Crystal	System	Method	Remark	Reactive adsorption energy from the gas (negative if exothermic) [eV]
HCOOH on H-terminated Si(110), all top-layer Si dangling bonds capped by H	coverage 0.80 per nm², reacted: CH3O2 (with H from the surface, on Si)	rev-vdW-DF2//r2SCAN+rVV10	not checked against measurements; other products may be lower	-0.98
CO2 on α-cristobalite SiO2 (101) with 4.9 CH3 groups bonded to Si per square nanometre	coverage 0.61 per nm², reacted: C2H3O2 (with CH3 from the surface, on Si)	RPBE-D3//r2SCAN+rVV10	not checked against measurements; other products may be lower	-0.50